Computed values

crystal  space group  case  method  remark  result
tetragonal ordered PdAl0.5Ga0.5  P4/mmm  (3,3) superlattice  hybrid DFT (HSE06)  doubtful: the k-mesh, or the interpolation on it, may be too coarse  shear modulus (Hill average) 44.81 GPa; Young's modulus (Hill average) 122.7 GPa
hexagonal Au1 Pt2 Sr4 Zn1  P-6m2  -  PET-OMat-S (machine-learned potential)  -  shear modulus (Hill average) 10.35 GPa; Young's modulus (Hill average) 27.35 GPa; elastic constant C11 61.62 GPa; elastic constant C12 39.88 GPa; elastic constant C13 12.08 GPa; elastic constant C33 23.00 GPa
orthorhombic Ge4 Mo1 V1  Cmme  (2,2) superlattice  PET-MAD-S 1.6 (machine-learned potential)  -  shear modulus (Hill average) 132.5 GPa; Young's modulus (Hill average) 306.4 GPa; Poisson's ratio (Hill average) 0.156; longitudinal speed of sound in a polycrystal 6.277 km/s; transverse speed of sound in a polycrystal 4.007 km/s; elastic Debye temperature 535.6 K
orthorhombic ordered Ba0.5Sr0.5Mg3Ag2  Pmma  (2,2) superlattice  PET-OMat-S (machine-learned potential)  -  shear modulus (Hill average) 16.77 GPa; Young's modulus (Hill average) 43.59 GPa; Poisson's ratio (Hill average) 0.299; longitudinal speed of sound in a polycrystal 3.663 km/s; transverse speed of sound in a polycrystal 1.960 km/s; elastic Debye temperature 221.6 K
orthorhombic Au2 Ti1  Cmcm  -  EAM (force field)  -  shear modulus (Hill average) 24.76 GPa; Young's modulus (Hill average) 70.02 GPa; highest zone-centre vibration of the computed cell 211.2 cm⁻¹; Poisson's ratio (Hill average) 0.414; longitudinal speed of sound in a polycrystal 3.486 km/s; transverse speed of sound in a polycrystal 1.337 km/s
tetragonal Al2 Co3 Ga2 Mn1  P4/mmm  (4,4) superlattice  PET-OMat-S (machine-learned potential)  -  shear modulus (Hill average) 74.93 GPa; Young's modulus (Hill average) 194.0 GPa; elastic constant C11 257.2 GPa; elastic constant C12 102.6 GPa; elastic constant C13 135.3 GPa; elastic constant C33 171.9 GPa